r2SCAN+SOC gives a neutral V_Nb center in NbTi₂Si₃C₆ in P3m1 (48-atom cell, chemical potentials of the pure elements) a formation enthalpy of 3.78 eV.